formula; symmetry; system; theory; surface formation energy [J/m^2]
Cu3Se2; P-421m, tetragonal; (100)-oriented surface, 9.4 Å thin film; PBEsol; 1.15